Simulation summary

formula, symmetry, system, theory, remark, result
C54 titanium disilicide, -, "(001) facet, 17.0 Å film", DFT-PBEsol, -, DOS near E_F (about ±0.2 eV) 0.501 states/eV per atom
titanium disulfide, P3̄m1, "free-standing 2D crystal, 5 layers", DFT (LDA), -, DOS near E_F (about ±0.2 eV) 0.205 states/eV per atom
hcp copper, -, -, DFT-PBEsol, -, DOS near E_F (about ±0.2 eV) 0.326 states/eV per atom; mean carrier speed at the Fermi energy 9.597 10⁵ m/s
Fe₂CoNi, Pmmm, -, DFT-r2SCAN, -, DOS near E_F (about ±0.2 eV) 0.795 states/eV per atom; mean carrier speed at the Fermi energy 3.591 10⁵ m/s; degree of spin polarisation around E_F -67.45 %; highest spin magnetic moment among all atomic sites 2.805 μ_B
ordered RuP₀.₅Sb₀.₅, Pmn2₁, -, DFT-PBE, -, DOS near E_F (about ±0.2 eV) 0.547 states/eV per atom
orthorhombic PtSi, Pnma, "(001) surface, 11.8 Å film", DFT (LDA), -, DOS near E_F (about ±0.2 eV) 0.326 states/eV per atom
Ni₃Al₄, C2/m, "(001) facet, 13.5 Å film", vdW-DF-cx, -, DOS near E_F (about ±0.2 eV) 0.524 states/eV per atom
FeCoNi₂, Pmmm, "(110) facet, 4.0 Å film", DFT-PBEsol, -, DOS near E_F (about ±0.2 eV) 1.048 states/eV per atom; degree of spin polarisation around E_F -64.04 %; highest spin magnetic moment among all atomic sites 2.753 μ_B
potassium, Im3̄m, "(111) facet, 16.8 Å film", DFT-PBE, -, DOS near E_F (about ±0.2 eV) 0.901 states/eV per atom
zirconium carbide, -, "(001)-oriented slab, about 9 Å thick, with Ti for the outermost Zr", MS2, -, DOS near E_F (about ±0.2 eV) 0.136 states/eV per atom
AgP₂VSe₆, C2, -, DFT-PBE, -, DOS near E_F (about ±0.2 eV) 0.474 states/eV per atom; degree of spin polarisation around E_F 99.74 %; highest spin magnetic moment among all atomic sites 2.146 μ_B
V₂CN, P4/mmm, "(110) facet, 6.2 Å film", DFT-PBE, -, DOS near E_F (about ±0.2 eV) 0.906 states/eV per atom
HfNbSe₄, P2/m, "free-standing 2D crystal, 1 layer", PBE+D3(BJ), doubtful, DOS near E_F (about ±0.2 eV) 0.463 states/eV per atom
MoGeSi, I4mm, -, DFT-PBE, -, DOS near E_F (about ±0.2 eV) 0.119 states/eV per atom
InAlCTe, R3m, "(112̄0) facet, 5.3 Å film", DFT-PBEsol, -, DOS near E_F (about ±0.2 eV) 0.614 states/eV per atom
Au5Ag, C2/m, "(100) surface, 14.3 Å film", WC, -, DOS near E_F (about ±0.2 eV) 0.294 states/eV per atom